DFT results

With TM, we obtain for NbSeSH in R3m (-4.5% uniaxial strain along [11-20], other dimensions held) a hole eff. mass (directional harmonic avg.) of 0.727 m₀.